Calculated properties

tetragonal ordered CdTe0.5S0.5 (P-4m2) | PBEsol+D3 | alloy formation enthalpy from the F-43m parent compounds CdTe and CdS 36.07 meV atom⁻¹
tetragonal Fe3MoSi2 (P4/mmm) | vdW-DF-C09 | mean atomic volume 11 A^3/atom
trigonal Mg2BaP2O8 (P-3) | HSE06 | theoretical direct band gap 6.636 eV
orthorhombic ordered SnS0.75Se0.25 (Pmmm) | LDA | mean atomic volume 24 A^3/atom
trigonal SnSi11 (P3m1) | PBEsol | electronic DOS in a window of about ±0.4 eV centered on the Fermi energy 0.113 states/eV per atom | arithmetic mean of the Voigt and Reuss shear moduli 49.92 GPa | aggregate Young's modulus Y (VRH) 125.6 GPa | second-order elastic constant C11 156.0 GPa | second-order elastic constant C12 62.10 GPa | second-order elastic constant C13 36.96 GPa
Pd5In (P4/mmm) | HSE06 (remark: without LO-TO splitting) | maximum zone-center phonon frequency (no LO-TO splitting) 187 cm^-1
MnP-type PdSi, -3.6% biaxial strain in the (100) plane | PBEsol | theoretical bandgap energy 0.0 eV; vs experiment: unstrained PdSi (B31, Pnma): band gap = 0 eV (a metal, no gap)
monoclinic In2Ag2TeSe3 (C2) | HSE06 | mean atomic volume 30 A^3/atom
Ti2W3C2N3 (P-6m2) | r²SCAN | basal-plane ρe-ph at 300 K 62.72 uOhm cm | electron-phonon coupling parameter 0.794 | 300 K electron mean free path 2.409 nm
ZrPtPdIn (Imm2) | PBEsol | mean atomic volume 18 A^3/atom
tetragonal Rh2SrP2 (I4/mmm), on the lattice of BaRh2P2 | LDA | electronic DOS in a window of about ±0.2 eV centered on the Fermi energy 0.553 states/eV per atom
half-Heusler PtHfGe | optB88-vdW | lowest optical phonon frequency at Γ (imaginary shown as negative) 169.3 cm^-1